Cd2SiGeO6 (R3); PBEsol; electron effective mass: 0.24 m_0
Ga₂MgS₂Te₂ (P1, #1); PBEsol; electron effective mass: 0.20 m_0
PbSr₃O₄ (Pm-3m, #221); LDA; electron effective mass: 0.33 m_0
AlInSe₂ (Pnma, #62); r2SCAN+rVV10; electron effective mass: 0.29 m_0